Calculations on the etch step (*Ge)GeH3 + *Ge-H → *Ge + *Ge + GeH4(g) (GeH4 leaving, with a neighbour's H; once the site has reacted with 2 H2) on H/Ge(111) at a coverage of one H on every top-layer Ge atom (supercell cross-section 1.25 nm²) with r2SCAN+rVV10 yield a Ge-H distance at the transition state (a bond that the reaction forms) of 1.62 Å, a Ge-H distance at the transition state (a bond that the reaction breaks) of 1.93 Å and a Ge-Ge distance at the transition state (a bond that the reaction breaks) of 3.28 Å.
With r2SCAN+rVV10, we obtain for the etch step (*Ge)GeCl3 + H(g) → *Ge• + GeHCl3(g) (H• breaking the last Ge-Ge back bond; once the site has reacted with 2 Cl2) on Si0.5Ge0.5(100)-(2×1), with one Cl on each dimer atom (at a site with one Ge that starts bonded to Cl at 2.17, Cl at 2.17, Cl at 2.19 and Ge at 2.57 Å, whose 2.57 Å bond breaks, 1.22 nm² cell) (remark: includes the strain of a crowded layer; one random arrangement of the alloy) a Ge-H distance at the transition state (a bond that the reaction forms) of 2.02 Å, a Ge-Ge distance at the transition state (a bond that the reaction breaks) of 2.60 Å and a lower bound on the transition state's imaginary frequency of 277 cm-1.